According to r2SCAN-D4//ωB97X-D3(BJ), gaseous SiOCl (name: chlorooxosilicon) has an adiabatic ionization energy of 9.43 eV.

According to PBE0-D3(BJ)//ωB97X-D3(BJ), gaseous GeCl3(OiPr) (name: trichloro(isopropoxy)germane) (remark: not checked against measurements; the ion is at best metastable) has an adiabatic ionization energy of 9.69 eV.

According to PBE0-D3(BJ)//ωB97X-D3(BJ), gaseous Ga(C5Me5) (name: (pentamethylcyclopentadienyl)gallium) (remark: not checked against measurements; a structure keeps a stray imaginary mode) has an adiabatic ionization energy of 7.02 eV.

According to PBE0-D3(BJ)//ωB97X-D3(BJ), gaseous CHClBrI (name: bromochloroiodomethane) (remark: not checked against measurements) has an adiabatic ionization energy (the cation is rearranged) of 9.39 eV, a vertical electron affinity of 0.43 eV, an adiabatic electron affinity (the anion is in loosely held pieces) of 1.59 eV and an anion vertical detachment energy (the anion is in loosely held pieces) of 3.32 eV.

At the CCSD(T)//ωB97X-D3(BJ) level, gaseous WSCl (name: chlorosulfidotungsten) (remark: not checked against measurements) shows an adiabatic ionization energy of 8.26 eV and a vertical electron affinity of 1.98 eV.

At the ωB97M-V//ωB97X-D3(BJ) level, gaseous IrI4 (name: iridium tetraiodide) (remark: not checked against measurements) shows an adiabatic ionization energy of 8.32 eV.

At the r2SCAN-D4//ωB97X-D3(BJ) level, gaseous CH2FBr (name: bromofluoromethane) shows an adiabatic ionization energy of 10.61 eV.

At the PBE0-D3(BJ)//ωB97X-D3(BJ) level, gaseous BMe2(NSi2H6) (name: (disilylamino)dimethylborane) (remark: not checked against measurements) shows an adiabatic ionization energy of 8.72 eV.